Computed values

* Be2GeSiN4 (I-4, no. 82): HSE06 calculated smallest direct band-gap energy Eg,dir 4.83 eV, calculated band gap in the presence of spin-orbit coupling 4.70 eV, theoretical density 4.17 g/cc, E_compound − E_competing phases 8 meV per atom
* nickel orthogermanate (Fd-3m, no. 227): HSE06 calculated smallest direct band-gap energy Eg,dir 3.88 eV, calculated band gap in the presence of spin-orbit coupling 3.87 eV
* YAlSe3 (Pm, no. 6): HSE06 calculated smallest direct band-gap energy Eg,dir 2.48 eV, calculated band gap in the presence of spin-orbit coupling 2.36 eV
* La3GaSe6 (Cmc2_1, no. 36): HSEsol calculated smallest direct band-gap energy Eg,dir 2.45 eV, theoretical density 5.56 g/cc, E_compound − E_competing phases 14 meV per atom
* PmAg3Te3 (R-3, no. 148): HSE06 (remark: 4f levels left out) calculated smallest direct band-gap energy Eg,dir 1.78 eV, calculated band gap in the presence of spin-orbit coupling 1.49 eV
* NaCu2NbS4 (Pc, no. 7), spin-paired calculation: r²SCAN calculated smallest direct band-gap energy Eg,dir 1.89 eV
* monoclinic zinc metasilicate pyroxene: HSE06 calculated smallest direct band-gap energy Eg,dir 5.70 eV
* RbGaSe2 (C2/c, no. 15): HSE06 calculated smallest direct band-gap energy Eg,dir 3.46 eV
* Ba3Sn2 (P4_32_12, no. 96): HSE06 calculated smallest direct band-gap energy Eg,dir 0.92 eV, calculated band gap in the presence of spin-orbit coupling 0.71 eV
* BeCdSi2As4 (I-4, no. 82): HSE06 calculated smallest direct band-gap energy Eg,dir 1.84 eV, calculated band gap in the presence of spin-orbit coupling 1.69 eV, theoretical density 4.64 g/cc, E_compound − E_competing phases 46 meV per atom
* orthorhombic CaHfO3 (Pnma): HSE06 calculated smallest direct band-gap energy Eg,dir 6.15 eV, calculated band gap in the presence of spin-orbit coupling 6.09 eV
* Ti3GeO8 (C222, no. 21): HSE06 calculated smallest direct band-gap energy Eg,dir 3.99 eV
* Zn6VO4(PO4)3 (P1, no. 1): HSE06 calculated smallest direct band-gap energy Eg,dir 5.22 eV
* orthorhombic Sr2Ge (Pnma): HSE06 calculated smallest direct band-gap energy Eg,dir 0.80 eV, calculated band gap in the presence of spin-orbit coupling 0.79 eV, theoretical density 4.04 g/cc, E_compound − E_competing phases -52 meV per atom
* HfSnO4 (P2/c, no. 13): HSE06 calculated smallest direct band-gap energy Eg,dir 5.31 eV, calculated band gap in the presence of spin-orbit coupling 5.27 eV, theoretical density 8.29 g/cc, E_compound − E_competing phases 28 meV per atom
* breyite (monocalcium silicate) (P-1, no. 2): HSE06 calculated smallest direct band-gap energy Eg,dir 6.56 eV, theoretical density 3.04 g/cc, E_compound − E_competing phases 22 meV per atom; vs observed: density 2.92 g/cm³ (β (wollastonite))